DFT results

## layered hexagonal GaN alloyed with Gd (33.3% of the cation sublattice), flat layers imposed, in-plane cell vectors of the wurtzite phase's (0001) plane scaled by +2% biaxial strain, one special quasi-random Ga$_{32}$Gd$_{16}$N$_{48}$ cell
HSE06 on r2SCAN+rVV10 geometries results
remark: not checked against measurements
relative energy (wurtzite film = 0): 288.6 meV per formula unit